First-principles data

1. Hf2TiVO8 in Imm2: TPSS (remark: doubtful: it includes the strain energy of another functional's geometry) mixing energy relative to HfVO4 and HfTiO4 in the I41md structure 11.77 meV/atom